Simulation summary

CCHCHCHCH ring adsorbed on the Si-terminated (011) face of RhSi in the MnP structure (cell setting b < a < c)
functional: optB88-vdW//rev-vdW-DF2
remark: the same calculation in rev-vdW-DF2 missed its lab check
energy of formation from CH$_{4}$(g) and H$_{2}$(g): 5.54 eV

CCCCC adsorbed on Al-terminated Al3Ta(110)
functional: r²SCAN+rVV10//rev-vdW-DF2
remark: the same calculation in rev-vdW-DF2 missed its lab check
energy of formation from CH$_{4}$(g) and H$_{2}$(g): 10.43 eV

Al(CH3CH(CH2)CH3)Cp adsorbed on Al/Ni-terminated NiAl(110)
functional: RPBE//rev-vdW-DF2
remark: the same calculation in rev-vdW-DF2 missed its lab check
ΔE$_{f}$ (vs. Al(s), CH$_{4}$(g), H$_{2}$(g)): 9.55 eV

CCHC(ads) on Ru(10-11)
functional: rev-vdW-DF2
remark: this method missed its lab check
energy of formation from CH$_{4}$(g) and H$_{2}$(g): 2.81 eV

CH$_{3}$CHC on a tetragonal MoSi$_{2}$(110) surface terminated by both Mo and Si atoms
functional: RPBE//rev-vdW-DF2
remark: the same calculation in rev-vdW-DF2 missed its lab check
energy of formation from CH$_{4}$(g) and H$_{2}$(g): 3.00 eV

chlorine interstitial defect in a-In-Ga-O, In/Ga = 1/1, at a site where it rests at charge -1 as a chloride ion, with Cl bonded to In at 2.63 Å, In at 2.67 Å, Ga at 2.70 Å, Fermi level at the conduction band minimum, against ½Cl2
functional: DD-PBE0
remark: a learned potential made the glass; not checked against measurements; one site in one model
charged-state formation energy (q = -1): -1.26 eV

substitutional N at the O site in a-InGaZnO with In:Ga:Zn = 3:2:1, relative to half a molecule each of N$_{2}$ and O$_{2}$, electron chemical potential at the CBM, O site with original nearest neighbours Ga at 1.85, 1.97 Å and In at 2.25, 2.63 Å
functional: DD-PBE0
remark: a learned potential made the glass; not checked against measurements, and a related check on crystals missed; one site in one model
charged-state formation energy (q = +1): 6.24 eV

substitutional N at the O site in a-InGaZnO with In:Ga:Zn = 2:1:2, n-type limit (E$_{F}$ at the CBM), chemical potentials set by ½N$_{2}$ and ½O$_{2}$, original first shell of the O site: Ga at 1.90 Å, In at 2.04 and 2.11 Å
functional: r²SCAN
remark: a learned potential made the glass; not checked against measurements, and a related check on crystals missed; a single hole may be bound too weakly; one site in one model
charged-state formation energy (q = 0): 4.69 eV

CHCCH on N-terminated ε-TaN(10-11)
functional: r²SCAN+rVV10//rev-vdW-DF2
remark: the same calculation in rev-vdW-DF2 missed its lab check
energy of formation from CH$_{4}$(g) and H$_{2}$(g): 2.94 eV

F_O defect in a-In-Ga-O (In/Ga = 3/1), at an O site with original bond lengths of 1.93 and 1.93 Å (Ga–O) and 2.13 Å (In–O), E$_{F}$ at the CBM, relative to ½F$_{2}$ and ½O$_{2}$
functional: HSE06 (relaxed in HSE06)
remark: a learned potential made the glass; not checked against measurements; one site in one model
charged-state formation energy (q = +1): -1.35 eV
charged-state formation energy (q = -1): 2.34 eV

Ti(CH3NCH2)(N(CH3)2)3 adsorbed on Al-terminated γ-TiAl(110)
functional: RPBE//rev-vdW-DF2
remark: the same calculation in rev-vdW-DF2 missed its lab check
ΔE$_{f}$ [Ti(s), CH$_{4}$(g), NH$_{3}$(g), H$_{2}$(g) reference]: 8.98 eV

Al(N(CH3)3) adsorbed on Rh(111) precovered with 9.9 AlCl per nm², cell cross-section 1.01 nm^2
functional: r²SCAN+rVV10//rev-vdW-DF2
remark: the same calculation in rev-vdW-DF2 missed its lab check on clean surfaces; an adsorbed state may be short-lived; the slab's lower magnetic state isn't used
ΔE$_{f}$ [Al(s), CH$_{4}$(g), NH$_{3}$(g), H$_{2}$(g) reference]: 2.93 eV

interstitial chlorine in amorphous indium gallium zinc oxide (In:Ga:Zn = 1:1:2), at a site where it rests at charge -1 as a chloride ion, with Cl bonded to Zn at 2.42 Å, Zn at 2.57 Å, Zn at 2.78 Å, In at 2.90 Å, Fermi level at the conduction band minimum, against ½Cl2
functional: HSE
remark: a learned potential made the glass; not checked against measurements; one site in one model
charged-state formation energy (q = -1): -0.29 eV

CH3CH2CH2 adsorbed on Al/Sc-terminated Al3Sc(111)
functional: r²SCAN+rVV10//rev-vdW-DF2
remark: the same calculation in rev-vdW-DF2 missed its lab check
energy of formation from CH$_{4}$(g) and H$_{2}$(g): 1.63 eV

a-InGaZnO$_{4}$ (cooled at 270 K/ps) with interstitial O, at a site where it rests at charge 0 as a peroxide ion, with O bonded to Ga at 1.95 Å, Zn at 2.02 Å, and O bonded to Zn at 1.95 Å, In at 2.15 Å, Fermi level at the conduction band minimum, against ½O2
functional: HSE
remark: a learned potential made the glass; not checked against measurements, and a related check on crystals missed; a single hole may be bound too weakly; one site in one model
charged-state formation energy (q = -1): 0.05 eV

Sc(CH3NC(CH3)NCH2) adsorbed on Sc/Si-terminated ScSi(010) (axes c < a < b)
functional: rev-vdW-DF2
remark: this method missed its lab check
ΔE$_{f}$ [Sc(s), CH$_{4}$(g), NH$_{3}$(g), H$_{2}$(g) reference]: 2.87 eV